DFT results

La3Ru2Cu4 (space group C2/m, no. 12); MACE-MPA-0 (machine-learned potential); formation energy -0.13 eV per atom
In2SnSe3 (space group P21/m); r2SCAN meta-GGA; formation energy -0.48 eV per atom
HfZr5C4N2 (space group C2/m); SevenNet-l3i5 (machine-learned potential); formation energy -1.22 eV per atom
Cs2CeI3Br3 (space group P1, no. 1); HSE06 hybrid DFT; formation energy -1.81 eV per atom
strontium orthogermanate (space group P21/m, no. 11); SevenNet-l3i5 (machine-learned potential); formation energy -2.46 eV per atom
Sn5Te7 (space group P-3m1, no. 164); r²SCAN+rVV10; formation energy -0.24 eV per atom
ordered MoSnSe3.5S0.5 (space group Pm, no. 6); PET-OMAD-S (machine-learned potential) (remark: doubtful: it includes the strain energy of another functional's geometry); formation energy -0.28 eV per atom
NbW3Mo2 (space group P4/mmm, no. 123); HSE06 hybrid DFT (remark: doubtful: it includes the strain energy of another functional's geometry); formation energy -0.07 eV per atom